Computed values

The reaction Ru(EtCp)2 → Ru(EtCp)* + EtCp* (Ru(EtCp)2 = bis(ethylcyclopentadienyl)ruthenium) on bare (010) surface plane of NiSi (Pnma indexing, shortest cell edge along b) (1.13 nm² cell) was studied in r2SCAN+rVV10 (remark: this method missed its lab check on barriers; a higher saddle may lie on the way; crowded by its periodic images; the slab has a lower form), where its ΔE‡ relative to the separated reactants equals -1.88 eV. The reaction [C2H3O2]* + MoO2Cl2 → Cl* + [C2H3O2]MoO2Cl* at a full inhibitor layer of acetic acid (bound by AcOH → C2H3O2* + ½ H2; 5.2 per nm²) on clean c-TaN(100), distorted (1.54 nm² cell) was studied in optB88-vdW//r2SCAN+rVV10 (remark: not checked against measurements; an unconfirmed saddle; the ideal slab's distortion is peculiar to this cell), where its ΔE‡ relative to the separated reactants equals 0.03 eV. Within r2SCAN+rVV10, the reaction [C6H4N3]* + HfCp(NMe2)3 → NMe2* + [C6H4N3]Hf(C5H5)(NMe2)2* (HfCp(NMe2)3 = (cyclopentadienyl)tris(dimethylamido)hafnium) at a full inhibitor layer of benzotriazole (bound by benzotriazole + OH* → C6H4N3* + H2O; 4.2 per nm²) on a-HfO2 with an OH site density of 6.7 sites/nm² (1.19 nm² cell) (remark: not checked against measurements; a higher saddle may lie on the way; from a constrained structure, not a true saddle; one patch of a glass that a learned potential made) is found to have a ΔE‡ relative to the separated reactants of 1.89 eV and an energy barrier with respect to the adsorbed state of 2.84 eV. Within HSE06-D3(BJ)//r2SCAN+rVV10, the reaction O-H* + ZnEt2 → O-ZnEt* + C2H6 (ZnEt2 = diethylzinc) at a full inhibitor layer of aniline (bound by aniline + OH* → C6H6N* + H2O; 4.5 per nm²), less one molecule per cell, on a-Al2O3 with an OH site density of 7.2 sites/nm² (1.11 nm² cell) (remark: not checked against measurements; one patch of a glass that a learned potential made; the slab has a lower form) is found to have a ΔE‡ relative to the separated reactants of 0.27 eV, a shift of the transition-state energy by the inhibitor, inhibited less uninhibited surface, each at its best site of 0.91 eV, an E(adsorbed products) − E(separated reactants) of -1.30 eV and a reaction energy including product desorption, relative to the separated reactants of -1.54 eV. Within optB88-vdW//r2SCAN+rVV10, the reaction Ru(tmm)(CO)3 → Ru(tmm)(CO)2* + CO* (Ru(tmm)(CO)3 = tricarbonyl(trimethylenemethane)ruthenium) at a full inhibitor layer of 1,3-diisopropylimidazol-2-ylidene (bound by IiPr → IiPr*; 1.3 per nm²), less one molecule per cell, on Cu (111), bare (1.48 nm² cell) (remark: not checked against measurements) is found to have a ΔE‡ relative to the separated reactants of -0.31 eV, an energy barrier with respect to the adsorbed state of 0.24 eV, a shift of the transition-state energy by the inhibitor, inhibited less uninhibited surface, each at its best site of -0.27 eV and an E(adsorbed products) − E(separated reactants) of -1.32 eV. Within r2SCAN+rVV10, the reaction Ru(C6H6)(chd) → Ru(chd)* + C6H6* (Ru(C6H6)(chd) = (benzene)(1,3-cyclohexadiene)ruthenium) at a full inhibitor layer of bis(dimethylamino)dimethylsilane (bound by SiMe2(NMe2)2 → SiC6H17N2* + ½ H2; 1.9 per nm²) on Ru (0001), bare (1.57 nm² cell) (remark: not checked against measurements; the inhibitors move aside, over an unknown barrier; the top may be a constrained point on the way into the layer) is found to have a ΔE‡ relative to the separated reactants of 0.52 eV. Within r2SCAN+rVV10, the reaction MoO2(acac)2 → MoO2(acac)* + acac* (MoO2(acac)2 = bis(acetylacetonato)dioxomolybdenum) on bare TiN(100) (1.78 nm² cell) (remark: this method missed its lab check on barriers; a higher saddle may lie on the way; the saddle may be that of another motion) is found to have a ΔE‡ relative to the separated reactants of -4.56 eV. Within r2SCAN+rVV10, the reaction O-[C6H11]* + Hf(NMe2)4 → O-Hf(NMe2)3* + [C6H11]NMe2 (Hf(NMe2)4 = tetrakis(dimethylamido)hafnium) at a full inhibitor layer of 3-hexyne (bound by hexyne + H* → C6H11*; 2.7 per nm²), less one molecule per cell, on amorphous MoO3 with 4.1 OH per nm² (a model of molybdenum's native oxide) (1.46 nm² cell) (remark: not checked against measurements; from a constrained structure, not a true saddle; its electronic state is in doubt; one patch of a glass that a learned potential made) is found to have a ΔE‡ relative to the separated reactants of -0.10 eV and an energy barrier with respect to the adsorbed state of 0.99 eV. Within r2SCAN+rVV10, the reaction Si-H* + MoOCl4 → Si-MoOCl3* + HCl on H-terminated Si(110) (one H per top-layer Si atom) (1.25 nm² cell) (remark: this method missed its lab check on barriers; a lower path may exist; a spin crossing wasn't calculated; its electronic state is in doubt) is found to have a ΔE‡ relative to the separated reactants of 0.70 eV. Within ωB97M-V//r2SCAN+rVV10, the reaction AlHMe2 → AlC2H6* + H* (AlHMe2 = hydridodimethylaluminium) at a full inhibitor layer of (dimethylamino)trimethylsilane (bound by SiMe3(NMe2) + H* → SiC3H9* + C2H7N; 2.8 per nm²), less one molecule per cell, on amorphous SiO2 with 4.1 OH per nm² (1.45 nm² cell) (remark: not checked against measurements; one patch of a glass that a learned potential made; the slab has a lower form) is found to have a ΔE‡ relative to the separated reactants of -0.20 eV, an energy barrier with respect to the adsorbed state of 0.78 eV, a shift of the transition-state energy by the inhibitor, inhibited less uninhibited surface, each at its best site of -0.03 eV and an E(adsorbed products) − E(separated reactants) of -1.38 eV. Within HSE06-D3(BJ)//r2SCAN+rVV10, the reaction O-H* + HfCl4 → O-HfCl3* + HCl at a full inhibitor layer of 3-hexyne (bound by hexyne + H* → C6H11*; 2.8 per nm²) on model of the native oxide film on cobalt, wurtzite CoO(0001) with bridging OH at a surface density of 5.7 nm⁻² (1.40 nm² cell) (remark: not checked against measurements; from a constrained structure, not a true saddle; the true top may be higher) is found to have a ΔE‡ relative to the separated reactants of 0.38 eV, an energy barrier with respect to the adsorbed state of 0.82 eV and a shift of the transition-state energy by the inhibitor, inhibited less uninhibited surface, each at its best site of 3.09 eV. The reaction Ru(tmm)(CO)3 → C7H5O3Ru* + H* (by C-H scission; Ru(tmm)(CO)3 = tricarbonyl(trimethylenemethane)ruthenium) at a full inhibitor layer of (dimethylamino)trimethylsilane (bound by SiMe3(NMe2) → SiC5H14N* + ½ H2; 1.9 per nm²), less one molecule per cell, on Ir (111), bare (1.59 nm² cell) was studied in rev-vdW-DF2//r2SCAN+rVV10 (remark: not checked against measurements; other bonds change too), where its ΔE‡ relative to the separated reactants equals -3.11 eV, its shift of the transition-state energy by the inhibitor, inhibited less uninhibited surface, each at its best site equals -0.83 eV and its E(adsorbed products) − E(separated reactants) equals -3.52 eV. The reaction Ge-H* + MoO2Cl2 → Ge-(MoO2Cl2·H)* on Si0.5Ge0.5(100) with Si–Ge dimers each carrying OH on the Si and H on the Ge, the OH alternating sides along the row (1.22 nm² cell) was studied in r2SCAN+rVV10 (remark: this method missed its lab check on barriers; one random arrangement of the alloy), where its ΔE‡ relative to the separated reactants equals -0.16 eV. Within r2SCAN+rVV10, the reaction N-H* + Ru(EtCp)2 → N-Ru(EtCp)* + EtCpH (Ru(EtCp)2 = bis(ethylcyclopentadienyl)ruthenium) at a full inhibitor layer of (dimethylamino)trimethylsilane (bound by SiMe3(NMe2) + H* → SiC3H9* + C2H7N; 2.5 per nm²) on amorphous Si2N2O with 1.7 NH2, 3.4 OH and 3.4 NH per nm² (1.18 nm² cell) (remark: not checked against measurements; a higher saddle may lie on the way; from a constrained structure, not a true saddle; its edge-sharing tetrahedra may be unusually reactive; one patch of a glass that a learned potential made; the slab has a lower form) is found to have a ΔE‡ relative to the separated reactants of 2.83 eV, an energy barrier with respect to the adsorbed state of 3.51 eV and a shift of the transition-state energy by the inhibitor, inhibited less uninhibited surface, each at its best site of 1.57 eV. Within optB88-vdW//r2SCAN+rVV10, the reaction [C8H17S]* + MoCl5 → Cl* + [C8H17S]MoCl4 at a full inhibitor layer of 1-octanethiol (bound by OctSH → C8H17S* + ½ H2; 6.1 per nm²) on W (110), bare (1.48 nm² cell) (remark: not checked against measurements; a higher saddle may lie on the way; the top may be a constrained point on the way into the layer) is found to have a ΔE‡ relative to the separated reactants of 2.42 eV. Within optB88-vdW//r2SCAN+rVV10, the reaction [C6H12BO2]* + MoCl5 → Cl* + [C6H12BO2]MoCl4* at a full inhibitor layer of pinacolborane (bound by HBpin → BC6H12O2* + ½ H2; 2.6 per nm²) on bare Mo(110) (1.54 nm² cell) (remark: not checked against measurements; the top is only an upper limit; the top may be a constrained point on the way into the layer) is found to have a ΔE‡ relative to the separated reactants of -0.73 eV. The reaction O-H* + HfCl4 → O-HfCl3* + HCl at a full inhibitor layer of (dimethylamino)trimethylsilane (bound by SiMe3(NMe2) + H* → SiC3H9* + C2H7N; 2.8 per nm²), less one molecule per cell, on wurtzite ZnO(0001) surface hydroxylated with 5.6 OH/nm² at bridging sites (1.44 nm² cell) was studied in rev-vdW-DF2//r2SCAN+rVV10 (remark: not checked against measurements; from a constrained structure, not a true saddle; the polar slab has an unscreened field; the products lie above the transition state), where its ΔE‡ relative to the separated reactants equals -2.40 eV and its shift of the transition-state energy by the inhibitor, inhibited less uninhibited surface, each at its best site equals 0.00 eV. The reaction O-H* + Hf(NMe2)4 → O-Hf(NMe2)3* + HNMe2 (Hf(NMe2)4 = tetrakis(dimethylamido)hafnium) at a full inhibitor layer of butanethiol (bound by BuSH + OH* → C4H9S* + H2O; 3.8 per nm²), less one molecule per cell, on disordered RuO2 layer on Ru(0001), with 3.8 OH per nm² (a model of ruthenium's native oxide) (1.57 nm² cell) was studied in rev-vdW-DF2//r2SCAN+rVV10 (remark: not checked against measurements; an unconfirmed saddle; its electronic state is in doubt; one patch of a glass that a learned potential made; the reference layer relaxed to a lower form), where its ΔE‡ relative to the separated reactants equals 0.24 eV and its shift of the transition-state energy by the inhibitor, inhibited less uninhibited surface, each at its best site equals 3.04 eV. The reaction O-H* + MoCl5 → O-MoCl4* + HCl at a full inhibitor layer of acetic acid (bound by AcOH + OH* → C2H3O2* + H2O; 3.4 per nm²), less one molecule per cell, on amorphous WO3 with an OH density of 4.1 nm⁻², as a model of native W oxide (1.46 nm² cell) was studied in HSE06-D3(BJ)//r2SCAN+rVV10 (remark: not checked against measurements; an unconfirmed saddle; its electronic state is in doubt; may be too low, as electrons probably enter the slab's coarsely sampled conduction band; one patch of a glass that a learned potential made), where its ΔE‡ relative to the separated reactants equals 0.38 eV, its energy barrier with respect to the adsorbed state equals 1.59 eV and its shift of the transition-state energy by the inhibitor, inhibited less uninhibited surface, each at its best site equals 0.63 eV. Within HSE06-D3(BJ)//r2SCAN+rVV10, the reaction MoOCl4 → MoOCl3* + Cl* on Ge(100)-(2×1):H with one H per dimer atom (1.28 nm² cell) (remark: r2SCAN+rVV10 missed its lab check on barriers; the saddle may be that of another motion) is found to have a ΔE‡ relative to the separated reactants of -0.47 eV. The reaction MoO2Br* + H2 → MoHOBr(OH)* on AlN(0001) surface (3/4 ML NH2 + 1/4 ML NH3 atop Al) bearing N-MoO2Br* formed from N-H* and MoO2Br2 with release of HBr (1.00 nm² cell) was studied in optB88-vdW//r2SCAN+rVV10 (remark: not checked against measurements; the polar slab has an unscreened field; the precursor's own reaction is doubtful; the reference surface relaxed to a lower form), where its ΔE‡ relative to the separated reactants equals 1.53 eV and its E(adsorbed products) − E(separated reactants) equals 0.85 eV. The reaction O-H* + HfCl4 → O-HfCl3* + HCl at a full inhibitor layer of (dimethylamino)trimethylsilane (bound by SiMe3(NMe2) + H* → SiC3H9* + C2H7N; 3.0 per nm²) on hydroxylated (-111) surface of monoclinic ZrO2, with 4.5 bridging OH groups per nm² (1.33 nm² cell) was studied in HSE06-D3(BJ)//r2SCAN+rVV10 (remark: not checked against measurements; from a constrained structure, not a true saddle; the top may be a constrained point on the way into the layer), where its ΔE‡ relative to the separated reactants equals 0.83 eV and its shift of the transition-state energy by the inhibitor, inhibited less uninhibited surface, each at its best site equals 3.64 eV.